First-principles data

The Zr self-interstitial in Zr(PO₄)F in C2/c, no. 15 was studied in r2SCAN with HSE06 band edges (remark: further charges may be stable), where its emission linewidth at 300 K for hole capture by the +3 charge state equals 0.79 eV.
Within r2SCAN with HSE06 band edges, a Mg-on-Si antisite defect in Mg₂SiO₄ in P-3m1, no. 164 (remark: further charges may be stable) is found to have an emission FWHM at 300 K for electron capture in charge state -1 of 0.73 eV.